Computed values

conversion of adsorbed CH₃C(O)CHCHCHC and adsorbed oxygen into adsorbed CH₃C(O)CHCCHC and adsorbed OH on Ru(0001) | r2SCAN+rVV10//rev-vdW-DF2 (remark: not checked against measurements) | reaction energy (each species adsorbed separately): 0.51 eV